Formula  Symmetry  Case  Theory  Remark  Result
reaction step NiCl₂* + Al(N(CH₃)₂)2* → NiCl* + Al(N(CH₃)₂)2Cl* on NiAl(110) with both Al and Ni in the terminating layer  -  -  harmonic transition-state theory on RPBE//rev-vdW-DF2  -  log₁₀(k_−1/s⁻¹), reverse step, per site with θ = 1 for each reacting adsorbate, T = 300 °C 9.7
gas-phase electron-impact ion-pair formation e⁻ + (CuCl)2 → CuCl⁺ + CuCl⁻ + e⁻  -  -  ωB97M-V//ωB97X-D3(BJ)  not checked against measurements  thermochemical threshold at 0 K 10.94 eV
gas-phase dissociation VCl3(NHMe) → VCl2(NHMe) + Cl  -  -  ωB97M-V//ωB97X-D3(BJ)  not checked against measurements  ΔE_diss(0 K) 3.26 eV
alpha-Al2O3  R-3c  Bi on Al's site  DFT (r2SCAN)  -  nearest-neighbor Bi-O distance (charge state -2) 2.14 angstrom; off-center displacement of Bi (charge state -2) 0.72 angstrom
H₂SO₄-mediated Si–N bond cleavage in the Si(NH₂)₃-NHSiH₃ cluster model of SiN_x in water  -  1 M pre-complexed etchant, +3 explicit H2O, associative route  PBE0-D3(BJ)/SMD//B3LYP-D4  this method missed its lab check; in ωB97M-V/SMD it lies below a neighboring minimum, so is no barrier from that side  Gibbs free energy of the second transition state (H transfer) relative to the separated reactants at 25 °C -58.8 kJ/mol; relative Gibbs energy of TS5 (H transfer, 25 °C, separated reactants = 0) -87.0 kJ/mol; Gibbs energy of the sixth transition state relative to the separated reactants (H transfer, 25 °C) -82.3 kJ/mol
polar orthorhombic (Pca21) ZrO2 with Co on 6.25% of the cation sites and compensating vacancies on 3.12% of the O sites  -  stress-free, one quasi-random Zr30Co2O62 cell, single domain, axis 1 the long one and 3 along the polarization as counted from fluorite  DFT (PBEsol)  not checked against measurements  piezoelectric stress coefficient e33 -1.30 C m⁻²; piezoelectric stress coefficient e31 -1.42 C m⁻²; piezoelectric stress coefficient e32 -1.77 C m⁻²; piezoelectric stress coefficient e15 -0.21 C m⁻²; piezoelectric stress coefficient e24 0.65 C m⁻²
rutile germanium dioxide  P4₂/mnm, tetragonal  Al_{Ge}, 1×10²⁰ cm⁻³ of defects in the -1 charge state, neglecting phonon-carrier scattering  PBEsol (partly with r2SCAN force constants) + T-matrix and Boltzmann transport  the same calculation in r2SCAN missed its lab check on dopants that give free carriers; the defect's scattering is probably a little low  mode-averaged phonon-defect scattering rate at ν = 1.5 THz 0.11 ns⁻¹; mode-averaged phonon-defect scattering rate at ν = 2 THz 0.30 ns⁻¹; mode-averaged phonon-defect scattering rate at ν = 3 THz 1.4 ns⁻¹; mode-averaged phonon-defect scattering rate at ν = 4 THz 5.7 ns⁻¹; mode-averaged phonon-defect scattering rate at ν = 6 THz 45 ns⁻¹; mode-averaged phonon-defect scattering rate at ν = 8 THz 46 ns⁻¹
a-InGaZnO₄  -  Ga atom (bonded to 4 O; 3.46 Å from the defect) at interstitial H (charge -1; as H on metal; nearest metals Zn at 1.7 Å, Zn at 1.7 Å, Ga at 2.8 Å, Zn at 3.4 Å and Ga at 3.5 Å)  LAK on r2SCAN geometries  such values missed their lab check; a learned potential made the glass; usually not the lowest form at this charge; includes a lasting rearrangement of the glass  gallium-71 quadrupolar coupling C_Q -17.2 MHz
(2×1)-reconstructed Si(100) carrying one Cl on every dimer atom  -  etch step (*Si)SiCl3 + *Si-Cl → *Si-*Si + SiCl4(g) (SiCl4 leaving, with a neighbour's Cl; once the site has reacted with 2 Cl2), in-plane supercell area: 1.18 nm2  r2SCAN+rVV10  includes the strain of a crowded layer  ZPVE correction to the reaction barrier -0.03 eV; ZPVE correction to the reaction energy to the isolated products -0.04 eV
Ru(0001) (clean surface)  -  ordered monolayer of the sulfonic acid C18H38O3S (R-SO3H → RSO3* + ½ H2, R = octadecyl), 3.17 × 10¹⁴ molecules/cm², 1 per cell  r2SCAN+rVV10 on rev-vdW-DF2 geometries  not checked against measurements  per-molecule reaction energy ΔEr (from the uncoated surface and gaseous reactant, ΔEr < 0 favorable) -3.48 eV; work function of the bare surface 5.16 eV
monoclinic zirconia  -  Re_{Zr}, spin magnetic moments of 1 and 0 μB in charge states -2 and -3, respectively  DFT (r2SCAN)  one charge is never the lowest (negative U); the spin is unsure; this method missed its lab check  (2−/3−) level relative to the valence band maximum 3.86 eV; (2−/3−) level's depth below the conduction band minimum 0.29 eV
surface-hydroxylated hexagonal La₂O₃(0001) with a rearranged, OH-bearing structure, after adsorption of 6.7 × 10¹⁴ HF molecules/cm²  -  in-plane supercell area: 1.20 nm2  r2SCAN+rVV10  a rebuilt layer, which a real surface needn't reach; from a provisional projection  ICOHP before modification, averaged over the intact back bonds between La and lifted surface O bound to 1 added H -3.16 eV; avg. intact O-La back-bond ICOHP (after modification, lifted surface O bonded to 1 added H) -2.83 eV